Simulation summary

As measured, LaP2 (high-temperature LaAs2 type, Cc) has a density of 4.86 g/cm³ (single crystal). DFT-r2SCAN predicts that lanthanum diphosphide (LaP2) in P21/c has a shear modulus μ of 44.1 GPa, an E-modulus of 110 GPa, a Poisson's ratio of 0.25, a crystal density of 4.83 g/cm3, a hydrostatic bulk modulus of 73.5 GPa and a universal elastic anisotropy index of 0.24. DFT-r2SCAN predicts that LaPd5Sn in P4/mmm has an unscreened plasma frequency of 3.95 eV, a root-mean-square Fermi velocity of 8.50 ×10⁵ m/s, a product of electrical resistivity ρ and carrier mean free path λ of 27.5 ×10⁻¹⁶ Ω m², a minimum plasma frequency of 3.57 eV, a highest plasma frequency ωp in any direction of 4.12 eV and a ρλ along the most favorable axis of 25.1 ×10⁻¹⁶ Ω m².